Calculated properties

We ran rVV10 on a 2D sheet of CoSb2F12 (space group P-1) (1L nanosheet) and found that its largest local spin magnetic moment μ_spin is 2.646 μ_B.

We ran WC on the (010) surface of Sr4Ca3Zn2 (space group C2/m) (8.5-Å-thick slab) and found that its E_vac − EF is 1.24 eV.

We ran HSE12s on a 2D sheet of Nb3TeI7 (space group P3m1) (1L nanosheet) and found that its calculated minimum direct band gap is 1.341 eV.

When Sn substituting for Zr (site 1 of 4) in HfZr4TiN6 (space group P3m1) (1 in 16) is calculated with PET-OMAD-S (machine-learned potential), the substitution energy E_sub is 6.23 eV.